DFT results

CaMgBi [I4/mmm]; r2SCAN+rVV10, for the best-conducting or the mean polarisation (remark: above a zero of ε1 at 0.44 eV that is too damped to count); lowest plasmon energy for the most conductive or the average polarisation: 12.43 eV
Zr3Be2B4 [P-62m]; r2SCAN, for the best-conducting or the mean polarisation (remark: above a zero of ε1 at 1.20 eV that is too damped to count); lowest plasmon energy for the most conductive or the average polarisation: 19.63 eV